formula & symmetry & system & theory & remark & largest spin moment on one atom [μB] \\
\hline
MnTeMoO$_6$ & P2$_1$2$_1$2, #18 & - & HSE03 & not the ground state & 4.394 \\
U$_2$N$_2$ICl & P4mm, #99 & - & r2SCAN meta-GGA & - & 2.005 \\
VPt2SSe5 & Cm & sheet, 2 layers & r²SCAN+D3(BJ) & - & 1.259 \\
RhAgCaH$_6$ & F$\bar{4}$3m, #216 & Mn-on-Rh substitution, site fraction 1/4 & r2SCAN meta-GGA & doubtful: differences from other cells or methods may come from unequal k-meshes, smearings or other settings & 1.751 \\